Computed values

1. Ti2N2S [Cmc2_1]: DFT-PBE (remark: doubtful: it includes the strain energy of another functional's geometry) formation energy -1.22 eV per atom